r2SCAN + SOC run on MoCo₂B₄ (space group No. 71), structure optimized with r2SCAN, axes chosen so that c > b > a finished: ballistic-limit conductance per cross-sectional area, current crossing the (001) plane = 0.390 ×10¹⁵ S/m², ballistic-limit conductance per cross-sectional area, current crossing the (100) plane = 0.512 ×10¹⁵ S/m², ballistic-limit conductance per cross-sectional area, current crossing the (010) plane = 0.597 ×10¹⁵ S/m², ballistic-limit conductance per cross-sectional area, current crossing the (110) plane = 0.575 ×10¹⁵ S/m², ballistic-limit conductance per cross-sectional area, current crossing the (101) plane = 0.508 ×10¹⁵ S/m², ballistic-limit conductance per cross-sectional area, current crossing the (011) plane = 0.586 ×10¹⁵ S/m²
HSE06 hybrid DFT run on NbNiSi (space group Pnma), r2SCAN structure, axes b < a < c finished: ballistic-limit conductance per cross-sectional area, current crossing the (111) plane = 0.362 ×10¹⁵ S/m²
HSE06 hybrid DFT run on TaFeP (space group No. 62), DFT-r2SCAN optimised structure, b0 < a0 < c0 finished: ballistic-limit conductance per cross-sectional area, current crossing the (111) plane = 0.211 ×10¹⁵ S/m²
DFT (PBEsol) run on BaAu5 (space group P6/mmm), r2SCAN structure finished: ballistic-limit conductance per cross-sectional area, current crossing the (0001) plane = 0.661 ×10¹⁵ S/m², ballistic-limit conductance per cross-sectional area, current crossing the (101̄0) plane = 0.472 ×10¹⁵ S/m², ballistic-limit conductance per cross-sectional area, current crossing the (112̄0) plane = 0.492 ×10¹⁵ S/m², ballistic-limit conductance per cross-sectional area, current crossing the (101̄1) plane = 0.635 ×10¹⁵ S/m²